Calculated properties

r2SCAN+rVV10 run on substrate-free HfO2 film 6 cation layers thick, cut parallel to the (100) plane of the non-polar Pbcn crystal, indices for (a, b, c) = (4.9, 5.7, 5.2) Å, substitutional NH on O sites, 1 per 30 Å² on each side (remark: not checked against measurements) finished: diagonal component of the surface stress tensor along the 5.20 Å cell edge (tension positive) = 0.67 N/m, tension-positive surface stress at right angles to the cell's 5.20 Å side = 6.34 N/m, absolute value of the shear surface stress τxy with x parallel to the 5.20 Å lattice vector = 0.30 N/m
PBEsol run on polar orthorhombic (Pca21) HfO2 with La on 3.12% of the cation sites and Ta on 3.12% of the cation sites, zero stress, single Hf30LaTaO64 SQS, homogeneous polarization switching via Pbcm, O ions crossing the cation planes (remark: not checked against measurements) finished: polarization reversal barrier = 160.8 meV per formula unit, E_reversed − E_initial (dopants fixed in place) = 0.2 meV per formula unit, half of the polarisation reversal 2P_s along the c-axis = 68.0 μC cm⁻²
LDA run on wurtzite AlN with Si on 6.25% of the cation sites and compensating vacancies on 2.08% of the cation sites, stress-free, one quasi-random Al44Si3N48 cell finished: vL along c at constant D = 10.85 km s⁻¹
r2SCAN+rVV10 on rescaled rev-vdW-DF2 geometries run on interstitial H in the subsurface of Si-terminated CoSi2(111), 2.0 hydrogen atoms per nm², in the most stable of the sites lying up to 2.58 Å under the surface (remark: the same calculation in rev-vdW-DF2 missed its lab check on pure metals; the thin clean slab is slightly more stable with its upper planes slid) finished: E_abs = E(host + H) − E(host) − ½ E(H2, gas) = 0.78 eV, energy relative to adsorbed H = 1.30 eV